DFT results

Q: What does HSE03 give for Ag3AuIn8 in P422?
A: The ΔE_mix vs. I4/mcm AgIn2 and I4/mcm AuIn2 is -3.868 meV per atom.